[ωB97M-V/C-PCM//B3LYP-D4 with no outer waters and a literature proton hydration energy] reaction [Fe(C4H4O6)(H2O)3] + H2O ⇌ [Fe(C4H4O6)(OH)(H2O)3]⁻ + H⁺ in aqueous solution, ligand, in any protonation state: L-tartrate (remark: the same calculation in ωB97M-V/SMD missed its lab check): acid dissociation exponent at 25 °C = 10.3